Calculated properties

We ran PET-OMat-S (machine-learned potential) on Pb at the In position (PbIn) (site 2 of 2) in In3Y9N2 (P-3m1, No. 164) (1 in 6) and found that its substitution energy is 0.06 eV.

We ran PET-MAD-S 1.6+D3(BJ) (machine-learned potential) on Zr at the Ti position (ZrTi) in TiLi2TeO6 (R3, No. 146) (1 in 4) and found that its substitution energy is -0.94 eV.

When Cd substituting for In (6-fold site) in MgIn2O4 (Imma) (1 in 8) is calculated with OFR2 (remark: doubtful: it includes the strain energy of another functional's geometry), the substitution energy is 3.01 eV.

We ran r²SCAN on Sc at the Lu position (ScLu) in LuO2 (C2/m, No. 12) (1 in 8) and found that its substitution energy is 0.28 eV.